Sc2 Si1 Ti1 (space group P4/nmm) by r²SCAN -> average volume per atom 20.2 Å³/atom
VCo (space group Pm-3m) by r²SCAN -> net spin moment 0.98 μ_B/atom
TiTaB4 (space group Immm) by r²SCAN -> crystal density 8.54 g/cm³, cohesive energy (E_coh) 7.17 eV/atom, Fermi-level density of states 0.232 per eV per atom
Ba2 Ge1 Se2 Te2 (space group Pnma) by HSE -> theoretical smallest direct band-gap energy Eg,dir 1.82 eV
H1 O6 Rh3 (space group Pmn21) by r²SCAN -> crystal density 7.11 g/cm³, cohesive energy (E_coh) 4.54 eV/atom, Fermi-level density of states 0.172 per eV per atom
In6 Nb3 Si1 (space group P-6m2) by r²SCAN -> formation energy per atom -0.09 eV/atom
LiGaO2 (space group I-42d) by r²SCAN+rVV10 -> crystal density 4.26 g/cm³, energy relative to competing phases 16 meV atom⁻¹, cohesive energy (E_coh) 4.82 eV/atom [experimental value: LiGaO2 (orthorhombic, class 2mm, Pna21): density = 4.19 g/cm³]
C1 Mn1 Nb3 Zn2 (space group Fd-3m) by GGA-PBEsol -> shear modulus of elasticity 117 GPa, modulus of elasticity 290 GPa
Al1 Be1 Co1 O4 (space group Pnma) by r²SCAN+U -> theoretical smallest direct band-gap energy Eg,dir 3.58 eV
H6 Li1 Pt2 (space group Fm-3m) by r²SCAN -> formation energy per atom -0.23 eV/atom
N6 Sn1 W2 Zr1 (space group C2/c) by r²SCAN+rVV10 -> net spin moment 0.00 μ_B/atom
In1 S5 Tb1 Zr1 (space group Pnma) by r²SCAN+rVV10 (remark: 4f levels left out) -> theoretical smallest direct band-gap energy Eg,dir 1.07 eV
La1 N5 Sr3 W1 (space group P21) by r²SCAN -> crystal density 5.35 g/cm³, cohesive energy (E_coh) 5.15 eV/atom
WSe3 (space group Immm) by r²SCAN+rVV10 -> crystal density 5.67 g/cm³, energy relative to competing phases 325 meV atom⁻¹, cohesive energy (E_coh) 4.26 eV/atom
Co2 Mg1 P2 (space group I4/mmm) by r²SCAN+rVV10 (remark: the magnetic order is undecided) -> maximum local magnetic moment 0.57 μB, saturation magnetization 0.00 T, abs(P(EF)) 0.00 %, energetic preference for ferromagnetism over the lowest-lying alternative ordering -2 meV per magnetic atom
Co5 Ga1 Pt2 (space group Amm2) by r²SCAN -> crystal density 12.53 g/cm³, energy relative to competing phases 142 meV atom⁻¹, cohesive energy (E_coh) 4.82 eV/atom, Fermi-level density of states 0.59 per eV per atom
B6 P1 (space group Cmce) by r²SCAN+rVV10 -> crystal density 2.49 g/cm³, cohesive energy (E_coh) 6.23 eV/atom [experimental value: B6 P1 (boron carbide type, R-3m): density = 2.599 g/cm³ (300 K, pycnometric)]
delta-HfN by r²SCAN -> formation energy per atom -1.88 eV/atom [experimental value: formation enthalpy = -88.2 kcal/mol (B1, 298 K)]
NaGa4PbSb3 (space group P-43m), start: HSE06 by G0W0@HSE06 with spin-orbit coupling -> G₀W₀ margin of the topological class 0.49 eV, E_inv (G0W0, negative for inverted bands) -0.49 eV, persistent inversion energy in the single-shot GW approximation -0.49 eV
Fe4 La3 Sn13 (space group Pm-3n) by r²SCAN -> shear modulus of elasticity 34 GPa, modulus of elasticity 87 GPa
Mg1 N3 Re1 (space group Cmme) by r²SCAN -> bulk modulus B 105 GPa
Mn1 N3 Nb2 (space group Cmcm) by r²SCAN -> formation energy per atom -1.08 eV/atom
Bi1 Ga1 Zr5 (space group P-6), no spin by r²SCAN -> theoretical band-gap energy 0.00 eV
LiAlH4 (space group Pnc2) by HSE -> theoretical band-gap energy 4.64 eV
Lu3 N1 Zn1 (space group Pm-3m) by r²SCAN -> bulk modulus B 100 GPa
As5 In3 O12 (space group I-43m) by r²SCAN+rVV10 -> formation energy per atom -1.52 eV/atom
Co2 Fe4 O9 (space group P-3c1) by r²SCAN -> crystal density 5.66 g/cm³, energy relative to competing phases 51 meV atom⁻¹, cohesive energy (E_coh) 5.09 eV/atom
Bi2 F10 K2 Tl1 (space group P4/mbm) by r²SCAN -> crystal density 5.96 g/cm³, energy relative to competing phases 34 meV atom⁻¹, cohesive energy (E_coh) 3.75 eV/atom
Sn1 Ti3 (space group Pm-3n), double counting: fixed, bands: pbesol, kelvin: 600 by PBEsol+DMFT at 600 K with a fixed double counting, paramagnetic -> DMFT-calculated electronic gap of the paramagnet 0.0 eV, ratio of the DMFT effective mass to the band mass 1.38, linear specific-heat coefficient γ (DMFT, per f.u.) 22.0 mJ/(mol K²), largest dynamically screened local magnetic moment along a single axis in the paramagnetic phase (DMFT) 0.37 μB, maximum DMFT instantaneous local moment √⟨m_z²⟩ 1.70 μB
Fe3 Sc1 V1 Y1 (space group P63mc) by r²SCAN -> maximum local magnetic moment 2.54 μB, saturation magnetization 0.30 T, abs(P(EF)) 25 %
Ca2 Ge5 La3 (space group P21/c) by r²SCAN -> net spin moment 0.00 μ_B/atom
LiCrO2 (space group C2/c) by r²SCAN+U -> shear modulus of elasticity 113 GPa, modulus of elasticity 273 GPa